Within PBEsol, PtMg2O4 [Cmmm] is found to have an aggregate shear-wave velocity VS of 3.212 km/s and a Debye temperature derived from elastic moduli of 476.8 K.